Hg2SnSiP4 (space group I-4)
functional: r2SCAN meta-GGA
shear modulus: 37.3 GPa
Young's modulus of elasticity: 95.7 GPa
Poisson's ratio ν: 0.28
density ρ: 6.00 g/cm³
inverse volume compressibility: 74.0 GPa
elastic anisotropy (universal index): 0.67

Ga4HgP4Se (space group R3m, No. 160)
functional: r2SCAN meta-GGA
shear modulus: 43.9 GPa
Young's modulus of elasticity: 111 GPa
Poisson's ratio ν: 0.27
density ρ: 5.23 g/cm³
inverse volume compressibility: 78.8 GPa
elastic anisotropy (universal index): 0.67

Rh2CaO4 (space group Pnma, No. 62)
functional: r2SCAN meta-GGA
shear modulus: 87.7 GPa
Young's modulus of elasticity: 230 GPa
Poisson's ratio ν: 0.31
density ρ: 6.79 g/cm³
inverse volume compressibility: 202 GPa
elastic anisotropy (universal index): 0.24

PdNiSi (space group P-62m, No. 189)
functional: r2SCAN meta-GGA
shear modulus: 70.6 GPa
Young's modulus of elasticity: 190 GPa
Poisson's ratio ν: 0.35
density ρ: 8.60 g/cm³
inverse volume compressibility: 205 GPa
elastic anisotropy (universal index): 1.0

CsCl-type BiTh
functional: r²SCAN+rVV10
shear modulus: 37.9 GPa
Young's modulus of elasticity: 97.5 GPa
Poisson's ratio ν: 0.29
density ρ: 12 g/cm³
inverse volume compressibility: 76.5 GPa
elastic anisotropy (universal index): 0.24

AlAu4Mg2Ca (space group R-3m, No. 166)
functional: r2SCAN meta-GGA
shear modulus: 27.1 GPa
Young's modulus of elasticity: 71.7 GPa
Poisson's ratio ν: 0.32
density ρ: 9.77 g/cm³
inverse volume compressibility: 59.5 GPa
elastic anisotropy (universal index): 1.9

Mg3Ni2Sn2 (space group R-3m)
functional: r2SCAN meta-GGA
shear modulus: 29.7 GPa
Young's modulus of elasticity: 78.9 GPa
Poisson's ratio ν: 0.33
density ρ: 5.73 g/cm³
inverse volume compressibility: 70.8 GPa
elastic anisotropy (universal index): 0.82

Sr5Al5Bi (space group P-6m2)
functional: r2SCAN meta-GGA
shear modulus: 23.8 GPa
Young's modulus of elasticity: 58.7 GPa
Poisson's ratio ν: 0.24
density ρ: 4.04 g/cm³
inverse volume compressibility: 37.0 GPa
elastic anisotropy (universal index): 0.08

Fe3BO3F3 (space group P63/m, No. 176)
functional: r²SCAN+U
shear modulus: 41.7 GPa
Young's modulus of elasticity: 110 GPa
Poisson's ratio ν: 0.32
density ρ: 4.12 g/cm³
inverse volume compressibility: 102 GPa
elastic anisotropy (universal index): 0.45

IrRu3V2 (space group P2/m, No. 10)
functional: r2SCAN meta-GGA
shear modulus: 132 GPa
Young's modulus of elasticity: 345 GPa
Poisson's ratio ν: 0.31
density ρ: 12.2 g/cm³
inverse volume compressibility: 297 GPa
elastic anisotropy (universal index): 0.28

GaZnFe4C2 (space group P-6m2, No. 187)
functional: r2SCAN meta-GGA
shear modulus: 104 GPa
Young's modulus of elasticity: 264 GPa
Poisson's ratio ν: 0.26
density ρ: 7.56 g/cm³
inverse volume compressibility: 187 GPa
elastic anisotropy (universal index): 0.05

Ga5Zn3La2 (space group P-4m2, No. 115)
functional: r2SCAN meta-GGA
shear modulus: 41.7 GPa
Young's modulus of elasticity: 106 GPa
Poisson's ratio ν: 0.27
density ρ: 6.93 g/cm³
inverse volume compressibility: 76.9 GPa
elastic anisotropy (universal index): 0.32